formula; symmetry; system; functional; remark; density of states within about 0.2 eV of the Fermi level [states/eV per atom]
LaPtGe3; I4mm; (100) surface, 9.0 Å thin film; r2SCAN+SOC; doubtful; 0.289